- low-density amorphous structure of InGaZnO4 at 4.75 grams per cubic centimetre, O atom (bonded to 1 In and 2 Zn; 3.08 Å from the defect) at an O vacancy holding one H (charge -1; as H on metal; the missing O was bonded to 1 In and 2 Ga; nearest metals Ga at 1.6 Å, Ga at 1.8 Å, In at 2.3 Å, Zn at 3.2 Å and Zn at 3.2 Å): DFT-r2SCAN (remark: such values missed their lab check; a learned potential made the glass; metals trap two of the electrons, and in HSE06 such forms are almost never as stable as charge +1) ¹⁷O QCC (C_Q) 3.89 MHz, ηQ 0.68